Simulation summary

With r2SCAN with a full core hole, we obtain for an O atom (neighbours Zn at 1.93 Å (which has 3 O), Zn at 2.01 Å (4 O), In at 2.18 Å (6 O), In at 2.20 Å (5 O); 2.59 Å from the defect) at an O vacancy (charge +2; the missing O was bonded to 3 In and 1 Zn; nearest metals In at 2.2 Å, Zn at 2.2 Å, In at 2.5 Å, In at 2.5 Å and Zn at 3.2 Å) in amorphous In-Zn mixed oxide with a molar In-to-Zn ratio of 1:2 (broadening of 1 eV, energy axis shifted so the ZnO peak matches experiment) (remark: such values missed their lab check; a learned potential made the glass; includes a lasting rearrangement of the glass) a rising-edge energy at 0.25 Mb in the O K-edge absorption spectrum of 531.68 eV, an E_centroid (O K-edge XAS, 528–548 eV) of 538.36 eV, a 1st peak energy in O K-XANES (of 2 peaks) of 533.9 eV and a photon energy of O K-edge absorption peak 2 of 2 of 537.2 eV. With r2SCAN with a full core hole, we obtain for an O atom (neighbours Ga at 1.82 Å (which has 4 O), Zn at 2.03 Å (4 O), In at 2.10 Å (6 O)) in a-InGaZnO4 (cooling rate 3 K/ps) (no defects, quench #5, broadening = 1 eV, energy calibrated to expt. ZnO peak) (remark: such values missed their lab check; a learned potential made the glass) a rising-edge energy at 0.25 Mb in the O K-edge absorption spectrum of 532.25 eV, an E_centroid (O K-edge XAS, 528–548 eV) of 538.42 eV, a 1st peak energy in O K-XANES (of 2 peaks) of 534.1 eV and a photon energy of O K-edge absorption peak 2 of 2 of 538.6 eV. Calculations on an O atom (neighbours In at 2.10 Å (which has 5 O), In at 2.26 Å (6 O), In at 2.27 Å (6 O), In at 2.35 Å (6 O)) in amorphous In2O3 (defect-free, quenched sample 7, 1 eV broadening, energy scale calibrated to ZnO's measured peak) with r2SCAN with half a core hole (remark: such values missed their lab check; a learned potential made the glass) yield a rising-edge energy at 0.25 Mb in the O K-edge absorption spectrum of 531.22 eV, an E_centroid (O K-edge XAS, 528–548 eV) of 538.10 eV, a 1st peak energy in O K-XANES (of 4 peaks) of 533.2 eV, a photon energy of O K-edge absorption peak 2 of 4 of 535.7 eV, a photon energy at the 3rd of 4 O K-edge absorption maxima of 538.5 eV and a photon energy of the 4th of 4 absorption maxima at the oxygen K edge of 546.1 eV. With r2SCAN with half a core hole, we obtain for an O atom (neighbours Ga at 1.93 Å (which has 6 O), Ga at 1.98 Å (5 O), In at 2.24 Å (6 O), In at 2.27 Å (6 O)) in amorphous In-Ga oxide (In:Ga = 3:1) (defect-free, quenched sample 8, 1 eV broadening, energy scale calibrated to ZnO's measured peak) (remark: such values missed their lab check; a learned potential made the glass) a rising-edge energy at 0.25 Mb in the O K-edge absorption spectrum of 532.38 eV, an E_centroid (O K-edge XAS, 528–548 eV) of 539.24 eV, a 1st peak energy in O K-XANES (of 3 peaks) of 534.5 eV, a photon energy of O K-edge absorption peak 2 of 3 of 539.0 eV and a photon energy at the 3rd of 3 O K-edge absorption maxima of 541.1 eV. With LAK with a full core hole on r2SCAN geometries, we obtain for an O atom (neighbours Ga at 1.84 Å (which has 4 O), Zn at 2.01 Å (4 O), In at 2.05 Å (5 O)) in amorphous In-Ga-Zn-O (In:Ga:Zn = 1:3:2) (no defects, quench #5, broadening = 1 eV, energy calibrated to expt. ZnO peak) (remark: such values missed their lab check; a learned potential made the glass) a rising-edge energy at 0.25 Mb in the O K-edge absorption spectrum of 531.92 eV, an E_centroid (O K-edge XAS, 528–548 eV) of 538.51 eV, a 1st peak energy in O K-XANES (of 2 peaks) of 537.8 eV and a photon energy of O K-edge absorption peak 2 of 2 of 544.6 eV. With LAK with a full core hole on r2SCAN geometries, we obtain for an O atom (neighbours Ga at 1.90 Å (which has 5 O), Zn at 1.90 Å (4 O), Zn at 1.95 Å (4 O)) in amorphous Ga-Zn oxide (Ga:Zn = 2:1) (defect-free, quenched sample 2, 1 eV broadening, energy scale calibrated to ZnO's measured peak) (remark: such values missed their lab check; a learned potential made the glass) a rising-edge energy at 0.25 Mb in the O K-edge absorption spectrum of 531.81 eV, an E_centroid (O K-edge XAS, 528–548 eV) of 538.49 eV, a 1st peak energy in O K-XANES (of 3 peaks) of 535.1 eV, a photon energy of O K-edge absorption peak 2 of 3 of 538.7 eV and a photon energy at the 3rd of 3 O K-edge absorption maxima of 544.8 eV. With LAK with a full core hole on r2SCAN geometries, we obtain for an O atom (neighbours Zn at 2.10 Å (which has 4 O), In at 2.10 Å (5 O), In at 2.18 Å (5 O), In at 2.24 Å (6 O)) in amorphous In-Ga-Zn-O (In:Ga:Zn = 3:1:1) (no defects, quench #5, broadening = 1 eV, energy calibrated to expt. ZnO peak) (remark: such values missed their lab check; a learned potential made the glass) a rising-edge energy at 0.25 Mb in the O K-edge absorption spectrum of 531.14 eV, an E_centroid (O K-edge XAS, 528–548 eV) of 538.62 eV, a 1st peak energy in O K-XANES (of 4 peaks) of 533.5 eV, a photon energy of O K-edge absorption peak 2 of 4 of 537.8 eV, a photon energy at the 3rd of 4 O K-edge absorption maxima of 539.8 eV and a photon energy of the 4th of 4 absorption maxima at the oxygen K edge of 545.4 eV. Calculations on an O atom (neighbours In at 2.02 Å (which has 5 O), In at 2.08 Å (6 O), In at 2.09 Å (5 O)) in amorphous In-Ga mixed oxide with a molar In-to-Ga ratio of 1:1 (no defects, quench #6, broadening = 1 eV, energy calibrated to expt. ZnO peak) with r2SCAN with a full core hole (remark: such values missed their lab check; a learned potential made the glass) yield a rising-edge energy at 0.25 Mb in the O K-edge absorption spectrum of 531.55 eV, an E_centroid (O K-edge XAS, 528–548 eV) of 538.31 eV, a 1st peak energy in O K-XANES (of 4 peaks) of 533.2 eV, a photon energy of O K-edge absorption peak 2 of 4 of 535.8 eV, a photon energy at the 3rd of 4 O K-edge absorption maxima of 537.8 eV and a photon energy of the 4th of 4 absorption maxima at the oxygen K edge of 546.6 eV. Calculations on an O atom (neighbours Zn at 1.91 Å (which has 2 O), Zn at 2.00 Å (4 O), Zn at 2.09 Å (4 O), In at 2.24 Å (6 O); 2.84 Å from the defect) at an O vacancy (charge 0; the missing O was bonded to 1 In and 3 Zn; nearest metals Zn at 1.3 Å, Zn at 1.5 Å, Zn at 2.1 Å, In at 2.6 Å and In at 3.4 Å) in amorphous In-Zn mixed oxide with a molar In-to-Zn ratio of 1:5 (broadening of 1 eV, energy axis shifted so the ZnO peak matches experiment) with LAK with a full core hole on r2SCAN geometries (remark: such values missed their lab check; a learned potential made the glass; includes a lasting rearrangement of the glass) yield a rising-edge energy at 0.25 Mb in the O K-edge absorption spectrum of 531.67 eV, an E_centroid (O K-edge XAS, 528–548 eV) of 538.49 eV, a 1st peak energy in O K-XANES (of 4 peaks) of 533.8 eV, a photon energy of O K-edge absorption peak 2 of 4 of 536.1 eV, a photon energy at the 3rd of 4 O K-edge absorption maxima of 540.8 eV and a photon energy of the 4th of 4 absorption maxima at the oxygen K edge of 547.0 eV. Calculations on an O atom (neighbours Ga at 1.88 Å (which has 4 O), Zn at 1.97 Å (4 O), Zn at 2.02 Å (4 O), Zn at 2.42 Å (5 O)) in amorphous Ga-Zn mixed oxide with a molar Ga-to-Zn ratio of 1:2 (no defects, quench #7, broadening = 1 eV, energy calibrated to expt. ZnO peak) with r2SCAN with a full core hole (remark: such values missed their lab check; a learned potential made the glass) yield a rising-edge energy at 0.25 Mb in the O K-edge absorption spectrum of 531.93 eV, an E_centroid (O K-edge XAS, 528–548 eV) of 538.46 eV, a 1st peak energy in O K-XANES (of 4 peaks) of 533.5 eV, a photon energy of O K-edge absorption peak 2 of 4 of 536.4 eV, a photon energy at the 3rd of 4 O K-edge absorption maxima of 540.5 eV and a photon energy of the 4th of 4 absorption maxima at the oxygen K edge of 543.2 eV. With LAK with a full core hole on r2SCAN geometries, we obtain for an O atom (neighbours Zn at 1.94 Å (which has 4 O), Zn at 1.95 Å (4 O), Zn at 2.00 Å (4 O), Zn at 2.16 Å (5 O)) in amorphous Ga-Zn oxide (Ga:Zn = 1:5) (defect-free, quenched sample 7, 1 eV broadening, energy scale calibrated to ZnO's measured peak) (remark: such values missed their lab check; a learned potential made the glass) a rising-edge energy at 0.25 Mb in the O K-edge absorption spectrum of 531.97 eV, an E_centroid (O K-edge XAS, 528–548 eV) of 538.12 eV, a 1st peak energy in O K-XANES (of 2 peaks) of 534.5 eV and a photon energy of O K-edge absorption peak 2 of 2 of 541.3 eV. Calculations on an O atom (neighbours In at 2.01 Å (which has 5 O), In at 2.08 Å (6 O); 3.85 Å from the defect) at an O vacancy (charge +2; the missing O was bonded to 2 In and 1 Ga; nearest metals Ga at 1.3 Å, In at 2.4 Å, In at 2.5 Å, Zn at 2.9 Å and In at 3.3 Å) in amorphous In-Ga-Zn-O (In:Ga:Zn = 10:1:1) (broadening of 1 eV, energy axis shifted so the ZnO peak matches experiment) with LAK with a full core hole on r2SCAN geometries (remark: such values missed their lab check; a learned potential made the glass; includes a lasting rearrangement of the glass) yield a rising-edge energy at 0.25 Mb in the O K-edge absorption spectrum of 530.07 eV, an E_centroid (O K-edge XAS, 528–548 eV) of 538.15 eV, a 1st peak energy in O K-XANES (of 5 peaks) of 532.8 eV, a photon energy of O K-edge absorption peak 2 of 5 of 534.8 eV, a photon energy at the 3rd of 5 O K-edge absorption maxima of 537.6 eV and a photon energy of the 4th of 5 absorption maxima at the oxygen K edge of 541.4 eV.